formula  case  functional  remark  result
hexagonal YPdAl  crystal structure from r2SCAN  r2SCAN + Boltzmann transport with a constant relaxation time  this method missed its lab check on Hall coefficients for a constant mean free path; may not be converged; so anisotropic that a polycrystal's value can lie far from the mean  ordinary Hall coefficient R0 at 295 K in a weak field parallel to a (negative for electron-like carriers) 2.18 ×10⁻¹⁰ m³/C; low-field ordinary Hall coefficient RH at 295 K for B ∥ c 0.408 ×10⁻¹⁰ m³/C; low-field ordinary Hall constant at 295 K, averaged over field directions (positive if hole-like) 1.59 ×10⁻¹⁰ m³/C
amorphous SiO2 with 2.1 OSiMe3 and 2.1 OH per nm²  recoil ejection of H from the surface, kick along the outward normal to the H atom, which has 1 H-C bond to the surface and is outermost, 1.45 nm² cell at 0 K  RPBE on r2SCAN geometries  not checked against measurements; a learned potential made the glass  neutral H removal energy at frozen geometry 4.76 eV
acetylacetone (enol) adsorbed on bare GaN(10-10)  coverage 1.01 per nm², intact  HSE06-D3//r2SCAN+rVV10  not checked against measurements; at best metastable, as a reacted form is lower in r2SCAN+rVV10  adsorption energy E_ads (negative = exothermic) -2.69 eV
amorphous Si3N4 with 4.3 NH2 and 4.3 NH per nm²  reaction [C5H9O2]* + Ru(tmm)(CO)3 → [C5H9O2]Ru(tmm)(CO)2* + CO (Ru(tmm)(CO)3 = tricarbonyl(trimethylenemethane)ruthenium) at a full inhibitor layer of pivalic acid (bound by tBuCOOH + NH2* → C5H9O2* + NH3; 3.4 per nm²), less one molecule per cell,, 1.16 nm² cell  r2SCAN+rVV10  not checked against measurements; its edge-sharing tetrahedra may be unusually reactive; one patch of a glass that a learned potential made; the slab has a lower form  ΔETS (vs. separated reactants) 1.18 eV; activation barrier from the adsorbed state 1.90 eV; ΔE_rxn (separated reactants → adsorbed products) 0.91 eV; E(separated products) − E(separated reactants) 0.92 eV
bare W(110)  reaction OctSH → C8H17S* + H* (by S-H scission; OctSH = 1-octanethiol), 1.48 nm² cell, gas at 10 Pa  transition-state theory on optB88-vdW//r2SCAN+rVV10  r2SCAN+rVV10 missed its lab check on sticking probabilities; crowded by its periodic images  log10 of the net turnover frequency in s⁻¹ at 150 °C, neglecting competing reactions 4.3; log10 of the net turnover frequency in s⁻¹ at 250 °C, neglecting competing reactions 4.3; log10 of the net turnover frequency in s⁻¹ at 350 °C, neglecting competing reactions 4.2; log10 of the net turnover frequency in s⁻¹ at 450 °C, neglecting competing reactions 4.2
otherwise H-covered 4H-SiC(000-1) with bilayer steps  band of the bend of CH bonded to three Si (2 modes per cell) at the reacting site after the step SiH4(g) → SiH3* + H* (at an atom of a step's edge and the lower terrace's nearest (bare Si and bare C); with very narrow terraces), A_cell = 2.6 nm²  PBEsol  not checked against measurements; the product may have lower forms  IIR per cell (E ⊥ surface) 0.3 km/mol
C54-TiSi2  Sc dopant on a Ti site  RPBE  not checked against measurements  lowest principal elastic dipole moment (positive sign: defect expands the lattice) 4.7 eV; second-largest principal component of the elastic dipole tensor (positive if the defect expands the lattice) 5.6 eV; highest principal component of the elastic dipole tensor, P_max (positive for expansion of the host) 7.5 eV
bare Ru(0001)  reaction HfCp(NMe2)3 → Hf(C5H5)(NMe2)2* + NMe2* (HfCp(NMe2)3 = (cyclopentadienyl)tris(dimethylamido)hafnium) at a full inhibitor layer of hexanethiol (bound by HexSH → C6H13S* + ½ H2; 5.7 per nm²), 1.57 nm² cell, gas at 10 Pa  transition-state theory on rev-vdW-DF2//r2SCAN+rVV10  not checked against measurements; a structure isn't fully relaxed; a surface atom is drawn up, over an unknown barrier; from a constrained structure, not a true saddle; the inhibitors move aside, over an unknown barrier; with estimated vibrations  log10(k/s⁻¹) from the adsorbed state at 250 °C -59.0
gaseous Ni(NMe2)  name: (dimethylamido)nickel  B2GP-PLYP-D3(BJ)//ωB97X-D3(BJ)  not checked against measurements; spin-contaminated; an electronic state is unsure; a ground state's spin is unsure  adiabatic electron affinity EA_ad 0.97 eV
gaseous As(tBu)Cl2  name: (tert-butyl)dichloroarsine  ωB97M-V without VV10//ωB97X-D3(BJ)  not checked against measurements  average static electronic dipole polarizability 16.3 Å³
interstitial Cl in amorphous InGaZnO4 of low density (5.24 g/cm³)  at a site where it rests at charge -1 as a chloride ion, with Cl bonded to Zn at 2.31 Å, Zn at 2.36 Å, Fermi level at the conduction band minimum, against ½Cl2  HSE06 (relaxed in HSE06)  a learned potential made the glass; not checked against measurements; one site in one model  E_form, charge state -1 -1.64 eV
hydroxyl-terminated α-Al2O3(0001) at a bridging OH coverage of 15.3 nm⁻²  Zr atom (bonded to 4 I, and to 3 O of the surface) of intact adsorbed ZrI4, coverage 0.73 × 10¹⁴ cm⁻²  r2SCAN+rVV10  -  shortest Zr-I bond distance 2.87 Å; d_max(Zr–I) 2.97 Å; d_min(Zr_ads–O_surf) 2.24 Å; largest Zr(adsorbate)–O(surface) bond distance 2.31 Å; vertical position with respect to the top non-H surface atom prior to adsorption 1.8 Å